{"formula": "BaCrTeO6", "sg": "C2", "xc": "r2SCAN meta-GGA", "total magnetic moment per atom [Bohr magnetons per atom]": 0.00}
{"formula": "ZrNb3O6", "sg": "P6_322", "case": "(0001)-oriented surface", "xc": "r2SCAN meta-GGA", "surface energy σ [J m-2]": 1.32}
{"formula": "Ca3Mn2W2O12", "sg": "P1", "xc": "r2SCAN+U", "lowest optical phonon frequency ω_opt(Γ) [cm-1]": 91}
{"formula": "LaBiTc2O10", "sg": "P1", "xc": "r2SCANh", "E_f [eV/atom]": -1.84}
{"formula": "CaHg2As2", "sg": "I4_1/amd", "case": "temperature: 300", "xc": "Boltzmann equation in PET-MAD, on a structure that the potential relaxed and DFT didn't", "wave-like tunneling fraction of κL at 300 K from the Boltzmann transport equation with a machine learning potential [%]": 9.19, "four-phonon scattering rate normalized to the total rate for heat-carrying phonons at 300 K (BTE with MLP force constants) [%]": 20.8, "phonon mean free path at 50% cumulative lattice thermal conductivity at 300 K (BTE, machine-learning potential) [nm]": 13.2, "a-axis lattice thermal conductivity at 300 K (BTE, machine-learned potential) [W/(m K)]": 1.34, "BTE-calculated LTC along the b axis at 300 K using a machine-learning force field (MLFF) [W/(m K)]": 1.34, "κL,c(300 K) from MLIP + phonon BTE [W/(m K)]": 0.85}
{"formula": "SiO(SO3)", "sg": "Pna21", "xc": "HSE06 hybrid DFT", "calculated band gap [eV]": 6.78}
{"formula": "Pd3Zn4", "sg": "Immm", "case": "(017) surface", "xc": "r2SCAN meta-GGA", "work function [eV]": 4.67}
{"formula": "ThNiPb", "sg": "P6_3mc", "xc": "r2SCAN meta-GGA", "calculated density [g/cm^3]": 11.44, "E_hull (compound itself excluded from the hull) [meV/atom]": 49, "E_coh per atom [eV/atom]": 4.99}